Calculated properties

formula	space group	case	functional	remark	result
tetragonal SrCaGaPN4	I-4, no. 82	Si_P defect	r²SCAN, against HSE06's band edges	-	defect's acceptor level, above the valence-band top 0.73 eV; defect's deepest level, from the nearer band edge 0.73 eV
enargite-type Cu3PS4	-	Va_Cu defect	a hydrogen-like model (on r²SCAN+rVV10's band mass)	a hydrogen-like estimate	defect's acceptor level, above the valence-band top 0.11 eV; defect's deepest level, from the nearer band edge 0.11 eV
KNaCuNbOTe3	P21/c	Sb on Te's site	r²SCAN, against HSE06's band edges	-	defect's acceptor level, above the valence-band top 1.24 eV; defect's deepest level, from the nearer band edge 0.74 eV
PbMg2SnO6	R3	Li on Mg's site	r²SCAN, against HSE06's band edges	-	defect's acceptor level, above the valence-band top 1.15 eV; defect's deepest level, from the nearer band edge 1.15 eV
monoclinic CsSbSe2	C2/c, no. 15	Sn_Sb defect	r²SCAN, against HSE06's band edges	-	defect's acceptor level, above the valence-band top 1.27 eV; defect's deepest level, from the nearer band edge 1.23 eV
monoclinic ordered CuAlTe0.25S1.75	Pm, no. 6	H_i defect	a hydrogen-like model (on r²SCAN's band mass)	a hydrogen-like estimate	defect's acceptor level, above the valence-band top 0.11 eV; defect's deepest level, from the nearer band edge 0.11 eV
cubic FeSi7H6	P-43m, no. 215	Mn_Fe defect	r²SCAN, against HSE06's band edges	-	defect's acceptor level, above the valence-band top 0.33 eV; defect's deepest level, from the nearer band edge 0.33 eV; peak energy of the acceptor's emission 0.86 eV; defect's classical barrier to capture 0.46 eV